Computed values

Within PBE, B2 CaCd [#221] (constrained to the CaIn lattice) is found to have an avg. NN distance r_NN of 3.352 angstrom and an average nearest-neighbor distance at the 8-coordinate Cd site of 3.352 angstrom.
Within r²SCAN, an isolated sheet of BiSbSe3 (biaxial in-plane strain ε = -2%) (remark: doubtful) is found to have a valence band maximum below the vacuum level of 5.7 eV.